Within DFT (r2SCAN), a Ga atom (bonded to 4 O and 1 H; to 5 O without the defect; 1.74 Å from the defect) at an O vacancy holding two H (charge 0; as two H on metals; the missing O was bonded to 3 Ga; nearest metals Ga at 1.7 Å, Ga at 1.9 Å, Ga at 2.1 Å, Zn at 2.9 Å and Ga at 3.0 Å) in amorphous GaZnO_x (Ga/Zn = 5/1) (remark: such values missed their lab check; a learned potential made the glass; the sign means little, as η is near 1) is found to have a quadrupole coupling C_Q of ⁷¹Ga of 20.8 MHz and a field-gradient asymmetry η of 0.93.

A Ga atom (bonded to 4 O; 3.64 Å from the defect) at interstitial H (charge -1; as a hydroxyl; nearest metals Ga at 2.6 Å, Ga at 2.7 Å, In at 2.9 Å, Ga at 3.0 Å and Ga at 3.4 Å) in amorphous InGaZnO4 was studied in DFT (r2SCAN) (remark: such values missed their lab check; a learned potential made the glass; metals trap two of the electrons, and in HSE06 such forms are almost never as stable as charge +1; includes a lasting rearrangement of the glass), where its quadrupole coupling C_Q of ⁷¹Ga equals 17.8 MHz and its field-gradient asymmetry η equals 0.77.

A Ga atom (bonded to 5 O at 1.85 to 1.99 Å) in In-Ga-Zn oxide (amorphous, 2:3:1 metal atomic ratio) (defect-free, melt-quenched sample 4) was studied in HSE06 on r2SCAN geometries (remark: such values missed their lab check; a learned potential made the glass; the sign means little, as η is near 1), where its quadrupole coupling C_Q of ⁷¹Ga equals -7.2 MHz.

Within LAK on r2SCAN geometries, a Ga atom (bonded to 4 O; 3.07 Å from the defect) at an O vacancy with one H 2.1 Å away (charge -1; as H on metal; the missing O was bonded to 2 Ga and 1 Zn; the metals nearest to the vacant site are Ga at 1.4 Å, Ga at 1.4 Å, Zn at 2.1 Å, In at 3.1 Å and Zn at 3.1 Å) in In-Ga-Zn oxide (amorphous, 1:1:2 metal atomic ratio) (remark: such values missed their lab check; a learned potential made the glass; metals trap two of the electrons, and in HSE06 such forms are almost never as stable as charge +1; the sign means little, as η is near 1) is found to have a quadrupole coupling C_Q of ⁷¹Ga of -12.7 MHz.

Within LAK on r2SCAN geometries, a Ga atom (bonded to 5 O; 3.81 Å from the defect) at an O vacancy holding one H (charge -1; as H on metal; the missing O was bonded to 1 In, 1 Ga and 1 Zn; nearest metals Zn at 1.5 Å, Ga at 1.8 Å, In at 2.0 Å, Ga at 2.7 Å and Zn at 3.5 Å) in In-Ga-Zn oxide (amorphous, 2:1:1 metal atomic ratio) (remark: such values missed their lab check; a learned potential made the glass; the structure isn't a minimum in HSE06; it may ionize in a larger cell; metals trap two of the electrons, and in HSE06 such forms are almost never as stable as charge +1) is found to have a quadrupole coupling C_Q of ⁷¹Ga of -8.6 MHz.

A Ga atom (bonded to 4 O; to 5 O without the defect; 2.35 Å from the defect) at interstitial H (charge -1; as a hydroxyl; nearest metals Ga at 2.4 Å, Ga at 2.4 Å, Ga at 2.5 Å, Ga at 2.7 Å and In at 2.9 Å) in amorphous InGaO_x (In/Ga = 1/2) was studied in LAK on r2SCAN geometries (remark: such values missed their lab check; a learned potential made the glass; metals trap two of the electrons, and in HSE06 such forms are almost never as stable as charge +1; includes a lasting rearrangement of the glass), where its quadrupole coupling C_Q of ⁷¹Ga equals -22.6 MHz.

Within DFT (r2SCAN), a Ga atom (bonded to 5 O at 1.84 to 2.05 Å) in amorphous InGaO_x (In/Ga = 2/1) (defect-free, melt-quenched sample 8) (remark: such values missed their lab check; a learned potential made the glass) is found to have a quadrupole coupling C_Q of ⁷¹Ga of -10.9 MHz and a field-gradient asymmetry η of 0.65.

Within LAK on r2SCAN geometries, a Ga atom (bonded to 4 O; 3.10 Å from the defect) at an O vacancy holding one H (charge +1; as H on metal; the missing O was bonded to 1 In and 2 Ga; nearest metals Ga at 1.7 Å, In at 2.1 Å, Ga at 2.3 Å, Ga at 3.2 Å and Ga at 3.4 Å) in amorphous InGaO_x (In/Ga = 1/5) (remark: such values missed their lab check; a learned potential made the glass) is found to have a quadrupole coupling C_Q of ⁷¹Ga of 11.7 MHz.